{"compound": "β-moly disilicide", "space_group": "P6222", "system": "Cr_i", "method": "r²SCAN", "remark": "a lower state may be missing", "no. of unpaired electrons for defect charge +2": 0.0, "no. of unpaired electrons for defect charge +1": 1, "Cr site-projected magnetic moment inside the PAW augmentation sphere, defect charge +1 [Bohr magnetons]": 0.55}
{"compound": "monoclinic hafnium(IV) oxide", "space_group": "P21/c", "system": "Be_Hf", "method": "r²SCAN", "no. of unpaired electrons for defect charge +2": 0.0, "no. of unpaired electrons for defect charge +1": 1, "no. of unpaired electrons for defect charge 0": 0.0, "no. of unpaired electrons for defect charge -1": 1, "no. of unpaired electrons for defect charge -2": 0.0}
{"compound": "IGZO (ZnInGaO4)", "space_group": "R3m", "system": "Bi_In", "method": "r²SCAN", "no. of unpaired electrons for defect charge +2": 0.0, "no. of unpaired electrons for defect charge +1": 1, "no. of unpaired electrons for defect charge 0": 0.0, "Bi site-projected magnetic moment inside the PAW augmentation sphere, defect charge +1 [Bohr magnetons]": 0.12}
{"compound": "alpha-aluminium trifluoride", "space_group": "R-3c", "system": "W_i", "method": "r²SCAN", "remark": "the spin is unsure; a lower state may be missing", "no. of unpaired electrons for defect charge +5": 1, "no. of unpaired electrons for defect charge +4": 2, "no. of unpaired electrons for defect charge +3": 3, "no. of unpaired electrons for defect charge +2": 2, "no. of unpaired electrons for defect charge +1": 1, "no. of unpaired electrons for defect charge 0": 2}
{"compound": "YAl3N4", "space_group": "Cm", "system": "Fe on Y's site, an ordered alloy", "method": "r²SCAN", "no. of unpaired electrons for defect charge +2": 3, "no. of unpaired electrons for defect charge +1": 4, "no. of unpaired electrons for defect charge 0": 5, "no. of unpaired electrons for defect charge -1": 4, "Fe site-projected magnetic moment inside the PAW augmentation sphere, defect charge +2 [Bohr magnetons]": 2.65, "Fe site-projected magnetic moment inside the PAW augmentation sphere, defect charge +1 [Bohr magnetons]": 3.31}
{"compound": "4H-SiC", "space_group": "P63mc", "system": "interstitial Au", "method": "r²SCAN", "remark": "the spin is unsure; a lower state may be missing; the guest may have taken a host atom's site", "no. of unpaired electrons for defect charge +2": 1, "Au site-projected magnetic moment inside the PAW augmentation sphere, defect charge +2 [Bohr magnetons]": 0.14}
{"compound": "hawleyite (cadmium monosulfide)", "system": "Ti_i", "method": "r²SCAN", "remark": "the spin is unsure; a lower state may be missing", "no. of unpaired electrons for defect charge +4": 0.0, "no. of unpaired electrons for defect charge +3": 1, "no. of unpaired electrons for defect charge +2": 2, "Ti site-projected magnetic moment inside the PAW augmentation sphere, defect charge +3 [Bohr magnetons]": 0.88, "Ti site-projected magnetic moment inside the PAW augmentation sphere, defect charge +2 [Bohr magnetons]": 1.57}
{"compound": "ScAl7N8", "space_group": "Cm", "system": "Ti on Sc's site, an ordered alloy", "method": "r²SCAN", "remark": "the spin is unsure", "no. of unpaired electrons for defect charge +1": 0.0, "no. of unpaired electrons for defect charge 0": 1, "no. of unpaired electrons for defect charge -1": 2, "Ti site-projected magnetic moment inside the PAW augmentation sphere, defect charge 0 [Bohr magnetons]": 0.82, "Ti site-projected magnetic moment inside the PAW augmentation sphere, defect charge -1 [Bohr magnetons]": 1.43}
{"compound": "α-trisilicon tetranitride", "system": "B_i", "method": "r²SCAN", "remark": "the spin is unsure; a lower state may be missing", "no. of unpaired electrons for defect charge +3": 0.0, "no. of unpaired electrons for defect charge +2": 1, "no. of unpaired electrons for defect charge -1": 0.0, "no. of unpaired electrons for defect charge -2": 1, "no. of unpaired electrons for defect charge -3": 0.0, "B site-projected magnetic moment inside the PAW augmentation sphere, defect charge +2 [Bohr magnetons]": 0.42}
{"compound": "B-ditantalum pentoxide", "space_group": "C2/c", "system": "W_i", "method": "r²SCAN", "remark": "the spin is unsure; a lower state may be missing", "no. of unpaired electrons for defect charge +6": 0.0, "no. of unpaired electrons for defect charge +5": 1, "no. of unpaired electrons for defect charge +2": 0.0, "no. of unpaired electrons for defect charge +1": 1, "no. of unpaired electrons for defect charge 0": 0.0, "W site-projected magnetic moment inside the PAW augmentation sphere, defect charge +5 [Bohr magnetons]": 0.72}
{"compound": "zircon-type hafnium(IV) silicate", "system": "Zn_Si", "method": "r²SCAN", "remark": "the spin is unsure", "no. of unpaired electrons for defect charge 0": 2, "no. of unpaired electrons for defect charge -1": 1, "no. of unpaired electrons for defect charge -2": 0.0}
{"compound": "bromellite (beryllium monoxide)", "system": "Sb_Be", "method": "r²SCAN", "no. of unpaired electrons for defect charge +3": 0.0, "no. of unpaired electrons for defect charge +2": 1, "no. of unpaired electrons for defect charge +1": 0.0, "no. of unpaired electrons for defect charge 0": 1, "no. of unpaired electrons for defect charge -1": 0.0, "no. of unpaired electrons for defect charge -2": 1}
{"compound": "cubic diamond (carbon)", "system": "Pd_i", "method": "r²SCAN", "remark": "the spin is unsure; a lower state may be missing", "no. of unpaired electrons for defect charge 0": 0.0, "no. of unpaired electrons for defect charge -1": 1, "Pd site-projected magnetic moment inside the PAW augmentation sphere, defect charge -1 [Bohr magnetons]": 0.23}
{"compound": "cubic aluminium antimonide", "system": "O_Sb", "method": "r²SCAN+rVV10", "no. of unpaired electrons for defect charge +1": 0.0, "no. of unpaired electrons for defect charge 0": 1, "no. of unpaired electrons for defect charge -1": 0.0, "O site-projected magnetic moment inside the PAW augmentation sphere, defect charge 0 [Bohr magnetons]": 0.04}
{"compound": "MgO", "space_group": "Fm-3m", "system": "interstitial Pd", "method": "r²SCAN", "remark": "the spin is unsure; a lower state may be missing", "no. of unpaired electrons for defect charge +3": 1, "no. of unpaired electrons for defect charge +2": 0.0, "no. of unpaired electrons for defect charge +1": 1, "no. of unpaired electrons for defect charge 0": 0.0, "Pd site-projected magnetic moment inside the PAW augmentation sphere, defect charge +3 [Bohr magnetons]": 0.47, "Pd site-projected magnetic moment inside the PAW augmentation sphere, defect charge +1 [Bohr magnetons]": 0.60}
{"compound": "2H-moly disulfide", "system": "Mn_i", "method": "r²SCAN+rVV10", "remark": "a lower state may be missing", "no. of unpaired electrons for defect charge +2": 5, "no. of unpaired electrons for defect charge +1": 4, "no. of unpaired electrons for defect charge -2": 1, "Mn site-projected magnetic moment inside the PAW augmentation sphere, defect charge +2 [Bohr magnetons]": 4.29, "Mn site-projected magnetic moment inside the PAW augmentation sphere, defect charge +1 [Bohr magnetons]": 4.02, "Mn site-projected magnetic moment inside the PAW augmentation sphere, defect charge -2 [Bohr magnetons]": 2.39}